Sn4SbAs5 in I4/mmm by r²SCAN => plasma energy ħω_p 7.98 eV, rms Fermi velocity ⟨v_F²⟩^(1/2) 12.7 ×10⁵ m/s, ρλ 10.3 ×10⁻¹⁶ Ω m², smallest intraband plasma frequency 7.87 eV, maximum plasma frequency 8.19 eV, resistivity scaling figure of merit ρλ for the best axis 10.1 ×10⁻¹⁶ Ω m²
rhombohedral Sn3Zn3Sr in R-3m, No. 166 by r²SCAN => plasma energy ħω_p 4.19 eV, rms Fermi velocity ⟨v_F²⟩^(1/2) 6.99 ×10⁵ m/s, ρλ 21.4 ×10⁻¹⁶ Ω m², smallest intraband plasma frequency 2.18 eV, maximum plasma frequency 4.90 eV, resistivity scaling figure of merit ρλ for the best axis 16.3 ×10⁻¹⁶ Ω m²
CoPd2Pt8 in C2/m by r²SCAN => plasma energy ħω_p 4.32 eV, rms Fermi velocity ⟨v_F²⟩^(1/2) 2.92 ×10⁵ m/s, ρλ 9.31 ×10⁻¹⁶ Ω m², smallest intraband plasma frequency 4.02 eV, maximum plasma frequency 4.54 eV, resistivity scaling figure of merit ρλ for the best axis 8.62 ×10⁻¹⁶ Ω m²
tetragonal CuBa2O4 in I4/mmm, No. 139 by r²SCAN => plasma energy ħω_p 3.10 eV, rms Fermi velocity ⟨v_F²⟩^(1/2) 4.02 ×10⁵ m/s, ρλ 25.1 ×10⁻¹⁶ Ω m², smallest intraband plasma frequency 0.79 eV, maximum plasma frequency 3.76 eV, resistivity scaling figure of merit ρλ for the best axis 18.1 ×10⁻¹⁶ Ω m²
orthorhombic NiLa2Sb in Pnma, No. 62 by r2SCAN+rVV10 => plasma energy ħω_p 0.81 eV, rms Fermi velocity ⟨v_F²⟩^(1/2) 1.69 ×10⁵ m/s, ρλ 140 ×10⁻¹⁶ Ω m², smallest intraband plasma frequency 0.62 eV, maximum plasma frequency 0.97 eV, resistivity scaling figure of merit ρλ for the best axis 104 ×10⁻¹⁶ Ω m²
UPuNiPt in F-43m by r²SCAN => plasma energy ħω_p 2.05 eV, rms Fermi velocity ⟨v_F²⟩^(1/2) 1.84 ×10⁵ m/s, ρλ 23.2 ×10⁻¹⁶ Ω m²
orthorhombic IrRh4Ti in Cmmm, No. 65 by r²SCAN => plasma energy ħω_p 5.24 eV, rms Fermi velocity ⟨v_F²⟩^(1/2) 3.92 ×10⁵ m/s, ρλ 7.91 ×10⁻¹⁶ Ω m², smallest intraband plasma frequency 4.26 eV, maximum plasma frequency 5.86 eV, resistivity scaling figure of merit ρλ for the best axis 6.67 ×10⁻¹⁶ Ω m²
orthorhombic Zn5Ir6Ti in Cmmm, No. 65 by r²SCAN => plasma energy ħω_p 5.75 eV, rms Fermi velocity ⟨v_F²⟩^(1/2) 6.85 ×10⁵ m/s, ρλ 10.7 ×10⁻¹⁶ Ω m², smallest intraband plasma frequency 5.47 eV, maximum plasma frequency 6.26 eV, resistivity scaling figure of merit ρλ for the best axis 9.46 ×10⁻¹⁶ Ω m²
tetragonal PdVTa in P4/nmm, No. 129 by r²SCAN => plasma energy ħω_p 4.59 eV, rms Fermi velocity ⟨v_F²⟩^(1/2) 3.75 ×10⁵ m/s, ρλ 9.56 ×10⁻¹⁶ Ω m², smallest intraband plasma frequency 3.42 eV, maximum plasma frequency 5.07 eV, resistivity scaling figure of merit ρλ for the best axis 8.07 ×10⁻¹⁶ Ω m²
La2Pt3AuSb4 in P-4m2 by r²SCAN => plasma energy ħω_p 3.72 eV, rms Fermi velocity ⟨v_F²⟩^(1/2) 6.65 ×10⁵ m/s, ρλ 24.7 ×10⁻¹⁶ Ω m², smallest intraband plasma frequency 2.72 eV, maximum plasma frequency 4.13 eV, resistivity scaling figure of merit ρλ for the best axis 19.8 ×10⁻¹⁶ Ω m²
rhombohedral Al3IrMg2 in R-3m, No. 166 by r²SCAN => plasma energy ħω_p 4.64 eV, rms Fermi velocity ⟨v_F²⟩^(1/2) 6.73 ×10⁵ m/s, ρλ 16.8 ×10⁻¹⁶ Ω m², smallest intraband plasma frequency 4.51 eV, maximum plasma frequency 4.90 eV, resistivity scaling figure of merit ρλ for the best axis 15.4 ×10⁻¹⁶ Ω m²
hexagonal Cu3Ni in P-6m2, No. 187 by r²SCAN => plasma energy ħω_p 6.80 eV, rms Fermi velocity ⟨v_F²⟩^(1/2) 6.61 ×10⁵ m/s, ρλ 7.34 ×10⁻¹⁶ Ω m², smallest intraband plasma frequency 6.25 eV, maximum plasma frequency 7.06 eV, resistivity scaling figure of merit ρλ for the best axis 6.52 ×10⁻¹⁶ Ω m²
trigonal In3PtRh2 in P-3m1, No. 164 by r²SCAN => plasma energy ħω_p 4.98 eV, rms Fermi velocity ⟨v_F²⟩^(1/2) 5.81 ×10⁵ m/s, ρλ 13.1 ×10⁻¹⁶ Ω m², smallest intraband plasma frequency 4.78 eV, maximum plasma frequency 5.08 eV, resistivity scaling figure of merit ρλ for the best axis 12.2 ×10⁻¹⁶ Ω m²
monoclinic BiSn2Mg in P2_1/m, No. 11 by r2SCAN+rVV10 => plasma energy ħω_p 5.39 eV, rms Fermi velocity ⟨v_F²⟩^(1/2) 9.48 ×10⁵ m/s, ρλ 17.2 ×10⁻¹⁶ Ω m², smallest intraband plasma frequency 3.65 eV, maximum plasma frequency 6.73 eV, resistivity scaling figure of merit ρλ for the best axis 11.6 ×10⁻¹⁶ Ω m²
Hf4AlAs in I422 by r²SCAN => plasma energy ħω_p 2.88 eV, rms Fermi velocity ⟨v_F²⟩^(1/2) 4.38 ×10⁵ m/s, ρλ 27.1 ×10⁻¹⁶ Ω m², smallest intraband plasma frequency 2.54 eV, maximum plasma frequency 3.47 eV, resistivity scaling figure of merit ρλ for the best axis 18.5 ×10⁻¹⁶ Ω m²
La2PdPtSn4 in Amm2 by r²SCAN => plasma energy ħω_p 3.97 eV, rms Fermi velocity ⟨v_F²⟩^(1/2) 6.04 ×10⁵ m/s, ρλ 20.0 ×10⁻¹⁶ Ω m², smallest intraband plasma frequency 2.91 eV, maximum plasma frequency 4.48 eV, resistivity scaling figure of merit ρλ for the best axis 16.5 ×10⁻¹⁶ Ω m²
Ca3Pt4Ga7 in C2/m by r²SCAN => plasma energy ħω_p 3.84 eV, rms Fermi velocity ⟨v_F²⟩^(1/2) 5.62 ×10⁵ m/s, ρλ 19.9 ×10⁻¹⁶ Ω m², smallest intraband plasma frequency 2.71 eV, maximum plasma frequency 5.14 eV, resistivity scaling figure of merit ρλ for the best axis 11.7 ×10⁻¹⁶ Ω m²
monoclinic In2Au2Pd3 in C2/m, No. 12 by r²SCAN => plasma energy ħω_p 6.71 eV, rms Fermi velocity ⟨v_F²⟩^(1/2) 9.09 ×10⁵ m/s, ρλ 10.2 ×10⁻¹⁶ Ω m², smallest intraband plasma frequency 6.07 eV, maximum plasma frequency 7.16 eV, resistivity scaling figure of merit ρλ for the best axis 9.01 ×10⁻¹⁶ Ω m²
cubic AlCr3 in Pm-3n, No. 223 by r²SCAN => plasma energy ħω_p 1.75 eV, rms Fermi velocity ⟨v_F²⟩^(1/2) 2.13 ×10⁵ m/s, ρλ 36.4 ×10⁻¹⁶ Ω m²
orthorhombic In6Ag6Ca in Immm, No. 71 by r²SCAN => plasma energy ħω_p 4.98 eV, rms Fermi velocity ⟨v_F²⟩^(1/2) 7.59 ×10⁵ m/s, ρλ 16.2 ×10⁻¹⁶ Ω m², smallest intraband plasma frequency 4.50 eV, maximum plasma frequency 5.38 eV, resistivity scaling figure of merit ρλ for the best axis 14.4 ×10⁻¹⁶ Ω m²
monoclinic Ga3Mn6V in P2_1/m, No. 11 by r²SCAN => plasma energy ħω_p 2.58 eV, rms Fermi velocity ⟨v_F²⟩^(1/2) 2.68 ×10⁵ m/s, ρλ 25.2 ×10⁻¹⁶ Ω m², smallest intraband plasma frequency 1.95 eV, maximum plasma frequency 2.98 eV, resistivity scaling figure of merit ρλ for the best axis 18.7 ×10⁻¹⁶ Ω m²
orthorhombic Al3Ta3Ti2 in Pmmm, No. 47 by r²SCAN => plasma energy ħω_p 3.44 eV, rms Fermi velocity ⟨v_F²⟩^(1/2) 3.22 ×10⁵ m/s, ρλ 14.8 ×10⁻¹⁶ Ω m², smallest intraband plasma frequency 3.30 eV, maximum plasma frequency 3.52 eV, resistivity scaling figure of merit ρλ for the best axis 13.8 ×10⁻¹⁶ Ω m²
hexagonal Mn3CrSc2 in P6_3/mmc, No. 194 by r²SCAN => plasma energy ħω_p 1.27 eV, rms Fermi velocity ⟨v_F²⟩^(1/2) 1.04 ×10⁵ m/s, ρλ 35.6 ×10⁻¹⁶ Ω m², smallest intraband plasma frequency 1.15 eV, maximum plasma frequency 1.32 eV, resistivity scaling figure of merit ρλ for the best axis 35.2 ×10⁻¹⁶ Ω m²
monoclinic VPu2Tl3Se6 in C2/m, No. 12 by r2SCAN+rVV10 => plasma energy ħω_p 0.35 eV, rms Fermi velocity ⟨v_F²⟩^(1/2) 0.86 ×10⁵ m/s, ρλ 405 ×10⁻¹⁶ Ω m², smallest intraband plasma frequency 0.20 eV, maximum plasma frequency 0.49 eV, resistivity scaling figure of merit ρλ for the best axis 223 ×10⁻¹⁶ Ω m²
L21 SnNi2Mg by r²SCAN => plasma energy ħω_p 6.54 eV, rms Fermi velocity ⟨v_F²⟩^(1/2) 7.03 ×10⁵ m/s, ρλ 8.23 ×10⁻¹⁶ Ω m²
BaPt2Sb2 in P21/m by r²SCAN => plasma energy ħω_p 4.03 eV, rms Fermi velocity ⟨v_F²⟩^(1/2) 5.44 ×10⁵ m/s, ρλ 17.8 ×10⁻¹⁶ Ω m², smallest intraband plasma frequency 2.44 eV, maximum plasma frequency 4.73 eV, resistivity scaling figure of merit ρλ for the best axis 13.2 ×10⁻¹⁶ Ω m²
cubic AuZr3N in Pm-3m, No. 221 by r²SCAN => plasma energy ħω_p 3.79 eV, rms Fermi velocity ⟨v_F²⟩^(1/2) 4.16 ×10⁵ m/s, ρλ 14.6 ×10⁻¹⁶ Ω m²
orthorhombic Zn5Ag5Ba2 in Amm2, No. 38 by r²SCAN => plasma energy ħω_p 3.47 eV, rms Fermi velocity ⟨v_F²⟩^(1/2) 4.46 ×10⁵ m/s, ρλ 20.5 ×10⁻¹⁶ Ω m², smallest intraband plasma frequency 3.13 eV, maximum plasma frequency 3.65 eV, resistivity scaling figure of merit ρλ for the best axis 18.6 ×10⁻¹⁶ Ω m²
Pt2Cu2Au in Cmmm by r²SCAN => plasma energy ħω_p 6.47 eV, rms Fermi velocity ⟨v_F²⟩^(1/2) 6.24 ×10⁵ m/s, ρλ 8.20 ×10⁻¹⁶ Ω m², smallest intraband plasma frequency 5.13 eV, maximum plasma frequency 7.14 eV, resistivity scaling figure of merit ρλ for the best axis 6.90 ×10⁻¹⁶ Ω m²
tetragonal InPt3 in I4/mmm, No. 139 by r²SCAN => plasma energy ħω_p 2.67 eV, rms Fermi velocity ⟨v_F²⟩^(1/2) 2.43 ×10⁵ m/s, ρλ 22.4 ×10⁻¹⁶ Ω m², smallest intraband plasma frequency 2.51 eV, maximum plasma frequency 2.75 eV, resistivity scaling figure of merit ρλ for the best axis 19.7 ×10⁻¹⁶ Ω m²
tetragonal Au3Pd in I4/mmm, No. 139 by r²SCAN => plasma energy ħω_p 7.13 eV, rms Fermi velocity ⟨v_F²⟩^(1/2) 10.6 ×10⁵ m/s, ρλ 10.7 ×10⁻¹⁶ Ω m², smallest intraband plasma frequency 7.03 eV, maximum plasma frequency 7.32 eV, resistivity scaling figure of merit ρλ for the best axis 10.1 ×10⁻¹⁶ Ω m²
monoclinic IrYO5 in C2/c, No. 15 by r²SCAN => plasma energy ħω_p 1.41 eV, rms Fermi velocity ⟨v_F²⟩^(1/2) 1.57 ×10⁵ m/s, ρλ 41.6 ×10⁻¹⁶ Ω m², smallest intraband plasma frequency 1.17 eV, maximum plasma frequency 1.63 eV, resistivity scaling figure of merit ρλ for the best axis 35.2 ×10⁻¹⁶ Ω m²